Compound, Symmetry, System, Theory, Remark, Result
AuCu5Zn2, Pbam, "neutral Zn vacancy, 32-atom cell, from the pure elements", BLYP, doubtful: it includes the strain energy of another functional's geometry, E_f 0.62 eV
ZnCu2Mg4(0001) surface, R-3m, 14.1 Å thick, r2SCAN+D3(BJ)-ATM, -, E_surf 1.04 J/m²
Sn2Pb3S2Te3(010) surface, Cm, 4.4 Å thick, HISS+SOC, -, calculated band-gap energy 1.57 eV
TaNbW2, Fm-3m, -, PBEsol, -, bulk modulus B 256 GPa
Rh3ScY2, P4/mmm, -, PBEsol, -, N(E) within ~0.4 eV of EF 0.473 states/eV per atom
LiO2Cl, P4_2/ncm, "sheet, layer number N = 1", rev-vdW-DF2, -, energy of cleavage 0.29 J/m²
Pt3NiS4, Fmmm, -, PBEsol+DMFT, -, largest long-lived d-shell local moment in the paramagnetic state 0.232 Bohr magnetons; largest instantaneous d-electron local moment 0.984 Bohr magnetons; quasi-particle mass in units of the bare band mass 1.243
RuPtAl2, P4/mmm, -, PBEsol, -, N(E) within ~0.4 eV of EF 0.197 states/eV per atom
NbTiZr2N4, P-6m2, "neutral Zr_{Nb} center, calculated in a cell of 72 atoms", N12, -, N(E) within ~0.4 eV of EF 0.384 states/eV per atom
Ca2SiO4(001) surface, C2/c, 14.9 Å thick, HSE06, -, average distance from each atom to its closest neighbor 1.824 Å; height difference between the highest and lowest nuclei in the film 13.90 Å; minimum nearest-neighbour distance 1.624 Å
SrScSb, I4/mmm, -, MS-PBEl, -, N(E) within ~0.4 eV of EF 1.034 states/eV per atom
CsSrN9, C2/c, "C substituting for N (site 2 of 5), 1 in 36", GAM, -, net spin magnetic moment per cell 1 Bohr magnetons; max. atomic spin moment ms 0.413 Bohr magnetons
Al6Ca4O13, I-43m, -, MGGAC, -, calculated max. energy gap near EF 4.733 eV; calculated HOMO-LUMO energy gap ΔEHL 4.733 eV
ZrZn2Ge2(001) surface, Cmcm, 5.7 Å thick, r²SCAN, -, E_surf 1.40 J/m²
Nb5BaO8, P4/m, "neutral V_{Nb} center (4-fold site), 28-atom supercell, elemental reference states", HSE06, doubtful: it includes the strain energy of another functional's geometry, E_f 4.94 eV
AlGaSe3, C2/m, "sheet, 2-layer", HSEsol, -, E_vac − E_VBM 6.63 eV
TiC2O6, P2_1/c, -, GW (G0W0@r2SCAN), -, calculated max. energy gap near EF 4.007 eV; calculated HOMO-LUMO energy gap ΔEHL 4.007 eV
BiSc4Sb2, I-42d, "neutral V_{Sc} center, 28-atom supercell, elemental reference states", PBEsol, -, E_f 1.35 eV
Cu3Ge(10-10) surface, P6_3/mmc, 13.6 Å thick, HSE06, -, N(E) within ~0.2 eV of EF 0.259 states/eV per atom
In3Sc2YN6, Cm, "neutral V_{N} center (next to 3 In, 2 Sc and 1 Y), 24-atom supercell, elemental reference states", TPSS, doubtful: it includes the strain energy of another functional's geometry, E_f 2.37 eV
Al3ZnY4(110) surface, P4/mmm, 12.4 Å thick, TM, -, N(E) within ~0.2 eV of EF 0.627 states/eV per atom
Zr3S2Se4, -, "neutral S-on-Se antisite (site 2 of 2) in a sheet, 27-atom cell, from the pure elements", MACE-MPA-0 (machine-learned potential), -, E_f -0.30 eV
La2Pt4Al3Si, P-4m2, "Ni substituting for Pt (site 1 of 3), 1 in 16", r2SCAN+rVV10, -, substitution energy E_sub 1.51 eV
Mg2SrAs2(10-11) surface, P-3m1, 16.9 Å thick, rSCAN, -, E_vac − E_VBM 4.03 eV